Simulation summary

Q: What does harmonic transition-state theory on rev-vdW-DF2 give for the reaction MoCp(CO)* → Mo(CO)* + (Cp)* on Mo(111) (remark: this method missed its lab check on barriers)?
A: The log10 of the rate constant of the forward reaction in s⁻¹ at 200 °C is 5.7, the log10 of the rate constant of the forward reaction in s⁻¹ at 300 °C is 7.0, the log10 of the rate constant of the forward reaction in s⁻¹ at 400 °C is 7.8 and the log10 of the reverse rate constant in s⁻¹ at 300 °C, per site at unit coverages is 8.5.

Task: estimate the ωB97X-D3(BJ) result for gaseous MoCl5(SH)⁻ (doublet, anion of: pentachloro(sulfanyl)molybdenum).
Answer: ZPE correction 0.437 eV, min. harmonic vib. freq. 51 cm^-1 and largest harmonic wavenumber 2743 cm^-1

Q: What does r²SCAN-D4//ωB97X-D3(BJ) give for the gas-phase DEA pathway of ZrCl₄(CO) with ZrCl₄⁻ as the ionic fragment and CO as the neutral fragment (remark: not checked against measurements)?
A: The thermochemical reaction threshold ΔE(0 K) is -1.24 eV.

Q: What does LC-ωPBE-D3(BJ)/SMD//B3LYP-D4 with no outer waters give for the aqueous equilibrium [Sr(H2O)9]²⁺ + C6H4O2²⁻ ⇌ [Sr(C6H4O2)(H2O)6] + 3 H2O (ligand, in any protonation state: catecholate) (remark: the same calculation in ωB97M-V/SMD missed its lab check; the method's mean absolute error on like measurements is 8.8 log units)?
A: The log stability constant (log₁₀ K) at 25 °C is 14.2.

Q: What does B2GP-PLYP-D3(BJ)//ωB97X-D3(BJ) give for gaseous Me2C=CH2 (name: isobutene)?
A: The vertical ionization potential is 9.35 eV and the IE_ad is 8.98 eV.

Q: What does HSE06+D3(BJ)//r²SCAN+rVV10 give for Mo_6 cluster on the bare buckled-dimer Si(100) surface in its p(2×2) cell (not reacted with the substrate) (remark: the same calculation in r2SCAN+rVV10 missed its lab check; an atom lies within the surface; may include a change of the surface itself; rests on an intact structure that is metastable against reacting with the surface; the program warned about an electronic state; the flat form isn't level)?
A: The energy of the heaped or upright form less the flat-lying form is -0.10 eV.

Task: estimate the r²SCAN result for an O atom (bonded to 1 Ga and 2 Zn; 3.78 Å from the defect) at an O vacancy (charge +2; the missing O was bonded to 2 Ga and 1 Zn; nearest metals Ga at 2.2 Å, Zn at 2.3 Å, Ga at 2.6 Å, Zn at 3.0 Å and Ga at 3.3 Å) in InGaZnO₄ (amorphous, low density, 5.24 g/cm³) (remark: not checked against measurements; a learned potential made the glass; the structure isn't a minimum in HSE06; includes a lasting rearrangement of the glass; without the cell's charged background, about 0.2 eV higher per unit of positive charge; with the core hole its sign may differ).
Answer: O 1s XPS binding energy shift (initial-state approximation) referenced to the mean of all O sites in the defect-free film -0.57 eV and ΔE_B(O 1s, initial state) with respect to the same site in the defect-free cell -0.16 eV

Q: What does HSE06 on r²SCAN geometries give for a Ga atom (with a share of the trapped electrons; neighbours O at 1.85, 1.85 and 1.97 Å; nearest metal In at 2.77 Å; 5.24 Å from the defect) at interstitial H (charge -1; as a hydroxyl; nearest metals Ga at 2.4 Å, Zn at 2.6 Å, Ga at 2.6 Å, Ga at 2.6 Å and In at 2.9 Å) in In-Ga-Zn oxide (amorphous, 2:1:1 metal atomic ratio) (remark: such values missed their lab check; a learned potential made the glass; the structure isn't a minimum in HSE06; metals trap two of the electrons, and in HSE06 such forms are almost never as stable as charge +1; includes a lasting rearrangement of the glass)?
A: The ⁷¹Ga NMR quadrupolar coupling parameter C_Q is 17.1 MHz and the η (EFG) is 0.68.

Task: estimate the rev-vdW-DF2 result for the elementary step Ta(CH₃NCH₂)* → Ta* + CH₃NCH₂* on the Al-terminated Al₃Ta(110) slab.
Answer: d_TS(Ta-C), breaking bond 3.45 angstrom, ν_imag of the transition state (magnitude, slab frozen) 61 cm^-1, net Bader charge of the adsorbate at the transition state -0.80 e and ZPVE correction to the forward barrier height -0.01 eV

Task: estimate the rev-vdW-DF2 result for Ti/1H-NbS₂ free-standing monolayer with one S2 double vacancy, both S atoms of a column removed (one Ti atom) (at its adsorption site) (remark: the same calculation in r2SCAN+rVV10 missed its lab check).
Answer: absolute out-of-plane displacement from the sheet mid-plane 2.05 angstrom

Q: What does r²SCAN give for a Si vacancy near the interface of SiO2 on Si(001) under 1.5% biaxial tension (Si region, 7.6 Å from interface no. 1, 4 Si in the site's first coordination shell, ε_F at the Si valence band top, atoms exchanged with elemental Si) (remark: one site in one model; not checked against measurements)?
A: The defect formation energy in charge state +2 is 4.49 eV, the defect formation energy in charge state +1 is 4.00 eV, the defect formation energy in charge state 0 is 3.98 eV and the defect formation energy in charge state -1 is 4.28 eV.

Q: What does r²SCAN+rVV10 give for interstitial Hf inside the layer in free-standing monolayer 1T-HfSe2 (remark: depends on the cell's size; the same atoms are lower as another defect; not checked against measurements)?
A: The binding energy of the free neutral atom to the sheet (positive if bound) is 4.44 eV.

Q: What does r²SCAN give for the Σ65 (810)[001] symmetric tilt grain boundary in fcc Ir?
A: The minimum Ir-Ir internuclear distance is 2.31 angstrom.

Task: estimate the HSE06 ΔSCF on r²SCAN+rVV10 geometries result for a surface N atom (bonded to 3 Al, and to Si of the adsorbate; 0.1 Å above the adsorbate-free surface's top heavy atom) beside reacted SiF4 (split into F3Si (on Al and N) and F (on Al)) on bare AlN (101̄0) substrate (surface coverage 1.08 nm⁻²) (remark: its lab check passed, but had no case like this; other products may be lower).
Answer: N 1s BE (vs. E_vac of the adsorbate-free surface, one-point calibration to experiment) 402.63 eV and N 1s chemical shift referenced to the substrate's own N 1s line 1.51 eV

Task: estimate the DD-RSH-CAM result for Kᵢ in anatase titania.
Answer: r_min(K–O), charge state q = +1 2.27 angstrom and r_min(K–O), charge state q = 0 2.28 angstrom

Task: estimate the RPBE//rev-vdW-DF2 result for CoI₂* → CoI* + I* on the Si-terminated CoSi₂(111) surface.
Answer: activation energy from the adsorbed reactant 0.30 eV

Q: What does RPBE on rescaled rev-vdW-DF2 geometries give for Sb in place of one Co atom 3.0 Å below the Co/Si-terminated CoSi(100) surface (remark: the same calculation in rev-vdW-DF2 missed its lab check on pure metals; run without spin, though it may be magnetic; metastable, as a structure with a displaced host atom lies over 1 eV lower; reference state: metastable, as a structure with a displaced host atom lies over 1 eV lower)?
A: The energy of the impurity at this site relative to the same kind of site 4.3 Å deep (negative means more stable here) is -0.91 eV.

Task: estimate the PBE0-D3(BJ)//ωB97X-D3(BJ) result for gaseous ZnEt2(AsH3) (name: (arsine)diethylzinc) (remark: not checked against measurements).
Answer: vertical ionization potential 8.04 eV and IE_ad 7.38 eV

Q: What does r²SCAN give for B-doped Si₃Ge (P-4m2, 3.12% of Ge sites substituted, 3.8×10²⁰ cm⁻³) (ordered alloy phase, periodic dopants in the neutral charge state, undoped r2SCAN lattice vectors, spin-orbit effects omitted) (remark: not checked against measurements)?
A: The zone-folding-corrected Fermi velocity ratio v_F(doped)/v_F(undoped band) is 0.99, the spectral weight of the unfolded band at the Fermi surface is 99 %, the contribution of boron orbitals to the band on the Fermi surface (FS) is 1.0 % and the percentage contribution of the replaced atom to the undoped band at the Fermi level is 1.1 %.

Q: What does rev-vdW-DF2 give for the fragmentation of surface-bound Ru(cyclo[C(CHCH₃)CHCHCHCHCH])(chd) into Ru(chd) and cyclo[C(CHCH₃)CHCHCHCHCH] adsorbates on ruthenium (0001) (chd: 1,3-cyclohexadiene) (remark: this method puts whole depositions too far uphill)?
A: The reaction energy at infinite separation of the adsorbed species is -0.40 eV.

Q: What does DD-r²SCAN give for the Li_Ga-V_O complex in beta-gallium(III) oxide (ground-state configuration in each charge state) (remark: not checked against measurements)?
A: The relaxation volume in charge state 0 is 1.4 Å^3, the formation energy sensitivity to equibiaxial tensile strain in the (001) plane for the defect with charge 0, ∂E_form/∂ε is -17 meV/% and the ∂E_form/∂ε for [100] uniaxial loading with free lateral relaxation, tensile strain positive, charge 0 is 35 meV/%.

Task: estimate the binary-encounter-Bethe (BEB) theory on Hartree-Fock orbitals with an ωB97M-V threshold result for gaseous Si(OH)2(OEt) (name: ethoxodihydroxosilicon) (remark: not checked against measurements).
Answer: maximum total electron ionization cross section σ_max 12.7 Å² and E(σ_max) for electron-impact ionization 85 eV

Q: What does r²SCAN+rVV10//rev-vdW-DF2 give for the reaction Si2* → 2 Si* on Si-terminated MnP-type RhSi(011) (axes b < a < c) (remark: the same calculation in rev-vdW-DF2 missed its lab check)?
A: The activation energy from the adsorbed reactant is 0.12 eV.

Q: What does r²SCAN+rVV10 give for a free-standing (-111) film of 5 cation layers cut from monoclinic (P21/c) Hf0.5Zr0.5O2 (Hf and Zr in alternate planes, with 1 H2O taken up on each face per 44 Å² cell) (remark: not checked against measurements; sensitive to the arrangement of H; the k-mesh can miss a band edge)?
A: The depth of the bulk conduction band minimum below the higher of the two surface vacuum levels is 2.75 eV and the depth of the bulk conduction band minimum below vacuum on the lower-vacuum-level side is 2.18 eV.

Q: What does r²SCAN give for wurtzite-type AlN with boron substituted on 12.5% of the cation sites (zero external stress, random alloy modelled by one Al₄₂B₆N₄₈ SQS, no domain walls) (remark: not checked against measurements)?
A: The elastic stiffness C11 is 427 GPa, the elastic stiffness C12 is 143 GPa, the elastic stiffness C13 is 114 GPa, the elastic stiffness C33 is 403 GPa and the elastic stiffness C44 is 130 GPa.

Task: estimate the rev-vdW-DF2 result for an ordered monolayer of the carboxylic acid C9H18O2 (R-COOH → RCOO* + ½ H2, R = octyl) on bare Co(0001) (5.44 molecules per nm², 2 per cell) (remark: this kind of calculation missed its lab check; such tilts were far too large).
Answer: average tilt of the tails away from the perpendicular to the surface 23 deg

Task: estimate the scalar-relativistic ωB97M-V result for a neutral Ni atom interacting with a neutral As atom in vacuum (lowest state found, impact parameter b = 0, vs. E_cm) (remark: not checked against measurements).
Answer: classical turning point at 1 eV 1.697 angstrom, classical turning point at 3 eV 1.601 angstrom, classical turning point at 10 eV 1.433 angstrom, classical turning point at 30 eV 1.230 angstrom, classical turning point at 100 eV 0.995 angstrom and classical turning point at 300 eV 0.785 angstrom

Task: estimate the r²SCAN + T-matrix result for W_Al in corundum (aluminum oxide) (charge state 0, 3 unpaired spins) (remark: not checked against measurements; leaves out scattering by the defect's spin or reorientation).
Answer: frequency of resonant phonon scattering 3.9 THz

Q: What does dielectric-dependent range-separated hybrid r²SCAN give for the Hf adatom defect in free-standing monolayer h-BN (remark: the conduction band edge is a weakly bound state; such values missed their lab check)?
A: The (+/0) thermodynamic transition level below the conduction band edge is 4.24 eV and the (0/−) thermodynamic transition level below the conduction band edge is 1.07 eV.

Q: What does PBE0-D3(BJ) on r²SCAN+rVV10 geometries give for one Ar atom in a-SiO₂ with a low mass density (min.-energy site, 1 cell, d(center–nearest atom) = 3.35 Å in pristine glass, min. contact d(Ar···O) = 3.36 Å) (remark: not checked against measurements; the glass is a bond-switching model)?
A: The solution energy (relative to the free gas, negative if bound) is -0.22 eV.

Q: What does ωB97M-V//ωB97X-D3(BJ) give for the reactant complex of the gas-phase oxygen transfer Ru(chd)(CO)2 + N2O → RuO(chd)(CO)2 + N2 (singlet; chd: 1,3-cyclohexadiene) (remark: not checked against measurements)?
A: The enthalpy minus the summed enthalpies of the isolated reactants, all at 298 K is -53.6 kJ/mol.

Q: What does r²SCAN give for La₃Os (space group Pnma) (relaxed using the r2SCAN functional, c the shortest axis and b the longest)?
A: The G/A (ballistic) across (111) is 0.222 ×10¹⁵ S/m².